First-principles data

According to r2SCAN on HSE06 geometries, Sc on Mg's site next to interstitial H in MgO (Fm-3m) (charge +1, spin 1/2, about C3v symmetry, nucleus: Mg with 6 O at 2.06 to 2.14 Å, 3.62 Å from the atom with the most spin, mean of 6 alike) (remark: this charge is never the stable one) has a CQ(²⁵Mg) of -1.95 MHz and an atomic spin population (Voronoi partitioning) of 0.002 electrons.
At the r2SCAN+rVV10 level, an adatom of Cl on free-standing monolayer GeSe (puckered) shows a stable charge state at midgap Fermi level of -1 e.
According to HSE06, the N–F complex (N_O–F_O) in argutite (GeO2) (charge +1, spin 1/2, about C2v symmetry, nucleus: Ge with 5 O at 1.86 to 1.88 Å and 1 N at 1.97 Å, 1.97 Å from the atom with the most spin) (remark: the isotropic part lacks core polarization) has an isotropic hyperfine coupling A_iso of the ⁷³Ge nucleus of 12.5 MHz and a ⁷³Ge anisotropic hf coupling A_aniso (A∥ = A_iso + 2A_aniso) of 0.41 MHz.
According to HSE06 on r2SCAN geometries, a Zn atom (bonded to 4 O; 3.81 Å from the defect) at interstitial H (charge -1; as a hydroxyl; nearest metals In at 2.6 Å, Zn at 2.7 Å, In at 2.7 Å, Zn at 2.9 Å and Zn at 2.9 Å) in a-InZnO (In:Zn = 1:3) (remark: such values missed their lab check; a learned potential made the glass; it may ionize in a larger cell; metals trap two of the electrons, and in HSE06 such forms are almost never as stable as charge +1; includes a lasting rearrangement of the glass) has a C_Q(⁶⁷Zn) of 22.0 MHz.
At the HSE06 level, interstitial P (P_i) diffusion in cubic BN (path: the lowest for long-range travel, charge +1) (remark: a rival form or path lies close; not checked against measurements) shows an activation volume for migration (positive when the barrier increases with pressure) of 1.5 Å3, a rate of change of the diffusion barrier with equibiaxial tensile strain in the (001) plane, lowest value over orientations of -178 meV/%, a rate of change of the diffusion barrier with equibiaxial tensile strain in the (001) plane, highest value over orientations of 176 meV/%, a lower limit over orientations of the slope of hopping barrier versus tensile strain, uniaxial loading along [110] of -90 meV/% and a maximum strain derivative of the migration barrier over orientations, uniaxial stress along [110] (tensile strain positive) of 209 meV/%.
At the HSE06 ΔSCF on r2SCAN geometries level, an In atom (neighbours O at 2.11, 2.11, 2.18, 2.18, 2.19 and 2.27 Å; nearest metal Zn at 3.10 Å) in amorphous In-Zn oxide (In:Zn = 1:2) (defect-free, quenched sample 3) (remark: not checked against measurements; a learned potential made the glass) shows an In 3d XPS binding energy shift vs. the mean over In atoms in the defect-free film of -0.49 eV.
According to DD-PBE0 on HSE06 geometries, Ga on Al's site next to Ti on Al's site in wurtzite AlN (P63mc) (charge 0, spin 1/2, about C1 symmetry, nucleus: Ti with 4 N at 1.96 to 2.05 Å, part of the defect and with the most spin) has an atomic spin population (Voronoi partitioning) of 0.870 electrons.
According to ωB97M-V//ωB97X-D3(BJ), the homogeneous gas-phase protolytic reaction between Ta(CH3O)2Cl3 and CH3OH producing Ta(CH3O)3Cl2 and HCl (remark: this method missed its lab check on activation energies) has an enthalpy of the singlet transition state relative to the separated reactants at 298 K of -12.0 kJ mol⁻¹.
According to r2SCAN+rVV10//rev-vdW-DF2, the reaction Mo(NH2)(PF3)4* → Mo(NH)(PF3)4* + H* on Mo/N-terminated β-Mo2N(001) (remark: the same calculation in rev-vdW-DF2 missed its lab check) has a reaction barrier measured from the adsorbed reactant of 1.19 eV.
At the HSE06 level, the Si–N complex (Si_Zr–N_O) in monoclinic ZrO2 (charge +2, spin 1/2, on the O site with 3 Zr at a mean 2.09 Å, about C1 symmetry, nucleus: Zr with 7 O at 2.04 to 2.33 Å, 4.4 Å from the atom with the most spin) shows a CQ(⁹¹Zr) of -34.1 MHz, a quadrupolar asymmetry parameter ηQ of 0.43, an atomic spin population (Voronoi partitioning) of 0.003 electrons, an atomic s spin population ρs (PAW sphere) of 0.001 electrons and a d-orbital spin population in the atom's PAW sphere of 0.002 electrons.
According to PBEsol ΔSCF on HSE06 geometries, a Ga atom (bonded to 3 N at 1.86 to 1.87 Å; 3.2 Å from the defect's centre; 1.4 Å into the GaN from the interface at the Ga face (0001) of GaN) at an O vacancy with added 2 H (charge +4; 1.7 Å into the amorphous Al2O3 from the interface at the Ga face (0001) of GaN) in a stack of Al2O3 film on the GaN(0001) substrate (remark: atoms' shifts narrowly missed their lab check; one small model of the interface; the glass has partly ordered; includes a wider rearrangement of the stack; the passivant doesn't stay bonded at the defect) has a change in the same atom's Ga 2p binding energy on introducing the defect of 1.87 eV, an initial-state Ga 2p binding energy shift relative to the same atom in the defect-free structure of 2.16 eV and a core-hole screening contribution to the Ga 2p shift with respect to the same atom in the absence of the defect of -0.29 eV.
According to PBEsol (partly with r2SCAN force constants) + T-matrix and Boltzmann transport, a C atom occupying an Al lattice site (C_Al) in α-Al2O3 (q = -1, w/o free-carrier scattering, directional avg.) (remark: the same calculation in r2SCAN missed its lab check on dopants that give free carriers; the defect's scattering is probably a little low) has a n_defect for a 10% reduction in κL at 300 K of 3.1e+19 cm^-3 and a n_defect for a 50% reduction in κL at 300 K of 5.2e+20 cm^-3.